DFT results

MgZnS2 in I-42d, tetragonal by HSE06 with spin-orbit coupling where it matters, over all directions => me* 0.24 m_e
ZnAs in Pbca, orthorhombic by HSE06 with spin-orbit coupling where it matters, over all directions => me* 0.21 m_e
β-GaO(OH) by HSE06 with spin-orbit coupling where it matters, over all directions => me* 0.32 m_e
In2AlP3 in Imm2, orthorhombic by HSE06 with spin-orbit coupling where it matters, over all directions => me* 0.21 m_e
InAlSe3 in P61, hexagonal by HSE06 with spin-orbit coupling where it matters, over all directions => me* 0.50 m_e
MgHgSe2 in I-42d, tetragonal by HSE06 with spin-orbit coupling where it matters, over all directions => me* 0.15 m_e
CdIn2GeN4 in I-42m, tetragonal by HSE06 with spin-orbit coupling where it matters, over all directions => me* 0.12 m_e
Ba6SbP3 in I-42d, tetragonal, carriers: electrons by HSE06 with spin-orbit coupling where it matters, over all directions => me* 0.53 m_e
alpha-cristobalite GaPO4 by HSE06 with spin-orbit coupling where it matters, over all directions => me* 0.53 m_e
InGa2N3 in Cmc21, orthorhombic by r²SCAN+rVV10, without spin-orbit coupling, over all directions => me* 0.14 m_e
Zn4Se3S in P-43m, cubic by HSE06 with spin-orbit coupling where it matters, over all directions => me* 0.16 m_e
BaSiS3 in P21/c, monoclinic by HSE06 with spin-orbit coupling where it matters, over all directions => me* 0.93 m_e
alpha-quartz-type GaAsO4 in P3121 by HSE06 with spin-orbit coupling where it matters, over all directions => me* 0.44 m_e
ZnGaPS in R3m, rhombohedral by HSE06 with spin-orbit coupling where it matters, over all directions => me* 0.37 m_e